Calculated properties

compound; space group; system; method; result
Pd5Sn intermetallic; Cmmm; (010) facet, 11.4 Å film; DFT (PBEsol); workfunction 5.02 eV
Pt4Ag5 intermetallic; I4/mmm; Zn at the Pt position (ZnPt), 1 in 12; HSE06 hybrid DFT; density of states within about 0.4 eV of the Fermi energy 0.343 states/eV per atom
LaRh2NiGa4 intermetallic; R-3m; neutral antisite Ga on the Ni sublattice (GaNi), 32-atom cell; DFT (PBEsol); density of states within about 0.4 eV of the Fermi energy 0.501 states/eV per atom
calcium rhodium antimonide (CaRhSb2); R3m; (11-20) facet, 4.3 Å film; DFT (PBEsol); workfunction 4.25 eV